Computed values

r2SCAN+U run on RbTlFe₂O₄ (space group R-3, rhombohedral) finished: density = 5.85 g/cm³, energy above competing phases = 2 meV/atom
r²SCAN run on TiMoCN (space group R3m) finished: density = 7.05 g/cm³, energy above competing phases = 219 meV/atom, cohesive energy = 6.51 eV/atom, states at Fermi level = 0.37 per eV per atom
r2SCAN+rVV10 run on thallium monotelluride (space group P-62m, hexagonal) finished: density = 7.10 g/cm³, energy above competing phases = 89 meV/atom, cohesive energy = 2.62 eV/atom, states at Fermi level = 0.05 per eV per atom; vs experiment: TlTe (tetragonal, I4/mcm): density 8.42 g/cm³
r²SCAN run on K₂LiNbF₆ (space group I4/mmm, tetragonal) finished: density = 3.50 g/cm³, energy above competing phases = 57 meV/atom, cohesive energy = 4.58 eV/atom
r²SCAN run on Zr₂FeP₂ (space group P6₃/mmc, hexagonal) finished: density = 6.15 g/cm³, energy above competing phases = 104 meV/atom, cohesive energy = 5.71 eV/atom, states at Fermi level = 0.33 per eV per atom
r²SCAN run on MnS (space group Pm-3m) finished: density = 4.50 g/cm³, energy above competing phases = 584 meV/atom, cohesive energy = 3.63 eV/atom, states at Fermi level = 0.08 per eV per atom; vs experiment: MnS (Fm-3m): density 4.05 g/cm³ (298 K), cohesive energy 773 kJ/mol (heats of formation)
r²SCAN run on aluminum phosphate (space group I-4, tetragonal) finished: density = 2.20 g/cm³, energy above competing phases = 7 meV/atom, cohesive energy = 5.91 eV/atom; vs experiment: AlPO4 (berlinite, P3121): density 2.57 g/cm³
GGA-PBE run on Sb₂O₂(SO₄) (space group C2, monoclinic) finished: density = 3.84 g/cm³, energy above competing phases = 10 meV/atom, cohesive energy = 4.32 eV/atom; vs experiment: Sb2O2(SO4) (phase not stated): density 4.89 g/cm³ (298 K)
GGA-PBE run on RbTaF6 (space group P63mc) finished: density = 2.35 g/cm³, energy above competing phases = 38 meV/atom, cohesive energy = 5.23 eV/atom
rev-vdW-DF2 run on lithium difluorophosphate (space group C2/m, monoclinic) finished: density = 2.02 g/cm³, energy above competing phases = -20 meV/atom
r2SCAN+rVV10 run on K₃Li₂Be₆F₁₇ (space group R3, rhombohedral) finished: density = 2.55 g/cm³, energy above competing phases = 41 meV/atom, cohesive energy = 4.97 eV/atom
GGA-PBE run on CsBCl4 (space group F-43m) finished: density = 2.22 g/cm³, energy above competing phases = -64 meV/atom, cohesive energy = 3.52 eV/atom
r²SCAN run on aluminum tetraoxycarbide (space group Cmc2₁, orthorhombic) finished: density = 2.74 g/cm³, energy above competing phases = -2 meV/atom, cohesive energy = 6.22 eV/atom
GGA-PBE run on K4PbO4 (space group P-1) finished: density = 3.61 g/cm³, cohesive energy = 3.37 eV/atom
r²SCAN run on Rb₃La₂Ta₃O₁₂ (space group R3m, rhombohedral) finished: density = 7.02 g/cm³, cohesive energy = 6.45 eV/atom
GGA-PBE run on LaPtP (space group I4₁md, tetragonal) finished: density = 9.45 g/cm³, energy above competing phases = -105 meV/atom, cohesive energy = 5.82 eV/atom, states at Fermi level = 0.47 per eV per atom